DFT results

Au1 Cs1 Se2 [No. 127], 2 GPa / hybrid DFT (HSE06) / computed minimum vertical band gap: 2.135 eV / directionally averaged hole effective mass (harmonic mean): 0.953 m0
1T-SnSe$_2$, +1.5% (10$\bar{1}$0) biaxial strain / HSE06+D3 / computed minimum vertical band gap: 1.907 eV / directionally averaged hole effective mass (harmonic mean): 0.432 m0 / energy relative to the unstrained structure: 2.899 meV/atom / average of the two in-plane principal stresses (tension taken as positive): 0.841 GPa [measured: unstrained SnSe2 (CdI2 type, P-3m1): smallest direct gap 1.97 eV (single crystal, 77 K, allowed direct transitions, optical absorption edge)]
Hg1 Li1 P1 S4 [No. 82] / AM05 / computed minimum vertical band gap: 2.499 eV
As1 Ga4 N1 P2 [No. 25] / r2SCAN0 / computed minimum vertical band gap: 1.902 eV
Ag1 Cr2 O8 Sc1 [No. 119], 12 GPa / revM06 / computed minimum vertical band gap: 3.175 eV
Ag4 Be2 Ge1 S8 Si1 [No. 38] / hybrid DFT (HSE06) / computed minimum vertical band gap: 2.101 eV
O3 Se1 [No. 114], 2 GPa / rev-vdW-DF2 / computed minimum vertical band gap: 2.156 eV
Cs2InF5 [P4/mmm], +1.5% biaxial strain in the (001) plane / RS-DDH / computed minimum vertical band gap: 9.859 eV